DFT results

tetragonal CuZr4P in P4/mcc, r2SCAN-optimized geometry by GGA-PBEsol -> product ρλ of resistivity and mean free path (constant mean free path, along a) 19.7 ×10⁻¹⁶ Ω m², product ρλ of resistivity and mean free path (constant mean free path, along c) 12.3 ×10⁻¹⁶ Ω m², product ρλ of resistivity and mean free path (constant mean free path, from the conductivity's mean over directions) 16.4 ×10⁻¹⁶ Ω m²
hexagonal Zn5Ca in P6/mmm by GGA-PBEsol (remark: not checked against measurements) -> product ρλ of resistivity and mean free path (constant mean free path, along a) 12.2 ×10⁻¹⁶ Ω m², product ρλ of resistivity and mean free path (constant mean free path, along c) 10.9 ×10⁻¹⁶ Ω m², product ρλ of resistivity and mean free path (constant mean free path, averaged over directions) 11.7 ×10⁻¹⁶ Ω m²